## tetragonal Zn$_3$P$_2$
rev-vdW-DF2 results
minimum P-Zn distance: 2.328 Å
nearest-neighbor Zn-Zn distance: 3.024 Å